{"compound": "Cr3N", "space_group": "No. 182", "system": "(11-20) facet, 11.5 Å film", "method": "DFT (LDA)", "remark": "doubtful: it includes the strain energy of another functional's geometry", "E_surf [J/m2]": 3.51}
{"compound": "TeSO4", "space_group": "No. 46", "system": "(100) facet, 9.9 Å film", "method": "MACE-MPA-0 (machine-learned potential)", "E_surf [J/m2]": 0.32}
{"compound": "Sc3InN4", "space_group": "Pmmn", "system": "(100) surface, 8.0 Å film", "method": "PET-OMat-S (machine-learned potential)", "E_surf [J/m2]": 2.33}
{"compound": "Fe6Co", "space_group": "R-3m", "system": "(0001) surface, 11.3 Å film", "method": "DFT-HSE06", "remark": "doubtful: it includes the strain energy of another functional's geometry", "E_surf [J/m2]": 2.54}
{"compound": "Ba2YS3", "space_group": "No. 164", "system": "(11-20) facet, 12.5 Å film", "method": "DFT-PBEsol", "E_surf [J/m2]": 0.79}
{"compound": "In3SbS6", "space_group": "No. 11", "system": "(010) facet, 5.8 Å film", "method": "r2SCAN+SOC", "remark": "doubtful: it includes the strain energy of another functional's geometry", "E_surf [J/m2]": 0.61}
{"compound": "ordered Zr0.75Ti0.25Rh", "space_group": "No. 123", "system": "(110) facet, 4.4 Å film", "method": "DFT-r2SCAN", "E_surf [J/m2]": 1.60}
{"compound": "TiNb2Ru3", "space_group": "No. 164", "system": "(11-20) facet, 8.8 Å film", "method": "HSEsol", "remark": "doubtful: it includes the strain energy of another functional's geometry", "E_surf [J/m2]": 2.33}
{"compound": "ordered Ga0.2Al0.8N", "space_group": "No. 82", "system": "(100) facet, 7.0 Å film", "method": "DFT-r2SCAN", "E_surf [J/m2]": 4.36}
{"compound": "Cu2SnS2Se", "space_group": "Cmc21", "system": "(110) surface, 17.3 Å film", "method": "optB86b-vdW", "remark": "doubtful: it includes the strain energy of another functional's geometry", "E_surf [J/m2]": 0.55}
{"compound": "AgAl3", "space_group": "Pmmn", "system": "(001) surface, 11.1 Å film", "method": "EAM (force field)", "E_surf [J/m2]": 1.02}
{"compound": "UFe2Si2", "space_group": "I4/mmm", "system": "(100) surface, 3.9 Å film", "method": "vdW-DF-cx+SOC", "remark": "doubtful: it includes the strain energy of another functional's geometry", "E_surf [J/m2]": 2.33}
{"compound": "Ba2Y2Ge2O", "space_group": "No. 139", "system": "(100) facet, 9.3 Å film", "method": "r2SCAN+D3(BJ)", "remark": "doubtful: it includes the strain energy of another functional's geometry", "E_surf [J/m2]": 1.08}
{"compound": "BaMgAu2", "space_group": "No. 166", "system": "(11-20) facet, 14.1 Å film", "method": "DFT-HSE06", "remark": "doubtful: it includes the strain energy of another functional's geometry", "E_surf [J/m2]": 0.65}
{"compound": "ordered PbS0.2Se0.4Te0.4", "space_group": "No. 71", "system": "(001) facet, 11.0 Å film", "method": "WC", "remark": "doubtful: it includes the strain energy of another functional's geometry", "E_surf [J/m2]": 0.64}
{"compound": "ScAu4", "space_group": "I4/m", "system": "(001) surface, 4.0 Å film", "method": "r2SCAN+SOC", "E_surf [J/m2]": 1.39}